DFT results

DFT-PBEsol run on Na3CaLaSe4 (space group P-43m) finished: lowest zone-centre optic mode frequency (negative when imaginary) = 48.65 cm^-1, mean high-frequency relative permittivity = 4.360, n_avg (long-wavelength limit, mean over directions) = 2.088, Δn (ne − no) = 0.000
DFT-r2SCAN run on FeIr3 (space group Pm-3m) (remark: not the ground state) finished: density of states N(E) averaged over approximately EF ± 0.2 eV = 0.844 states/eV per atom, Fermi velocity averaged over the Fermi surface = 4.204 10⁵ m/s, spin polarization near EF = 22.16 %, maximum local spin moment = 3.257 Bohr magnetons
PET-MAD-S 1.6 (machine-learned potential) run on Pb₂TeSe (space group P4/mmm) (remark: doubtful: it includes the strain energy of another functional's geometry) finished: heat of formation = -0.57 eV atom⁻¹
rigid-ion Morse (force field) run on Sn₂CoMnO₆ (space group R3), -3.6% equibiaxial strain in (0001) finished: E_strained − E_unstrained = 28.12 meV/atom, half-trace of the in-plane stress tensor (compression negative) = -11.22 GPa
DFT-PBEsol run on MgZn2O3 (space group Cmc21), +3% biaxial strain in the (001) plane, other dimensions held (remark: doubtful: the differences between the cells may be largely numerical noise or rounding) finished: me* = 0.22 m_0
DFT-PBEsol run on AlCo₂Ru (space group Fm3̄m) finished: isotropic aggregate VP = 6.239 km/s, shear sound speed (polycrystalline) = 3.172 km/s, Debye characteristic temperature from elastic data = 462.0 K
MACE-MPA-0 (machine-learned potential) run on ZnBaC₂O₆ (space group R3̄m) finished: B0 = 74 GPa
PET-OMAD-S (machine-learned potential) run on TaLaO₄ (space group C2/c), constrained to the YTaO₄ lattice finished: Hill-averaged shear modulus GH = 50.37 GPa, E_VRH = 137.9 GPa, isotropic Poisson ratio (VRH) = 0.369, isotropic aggregate VP = 5.246 km/s, shear sound speed (polycrystalline) = 2.393 km/s, Debye characteristic temperature from elastic data = 350.0 K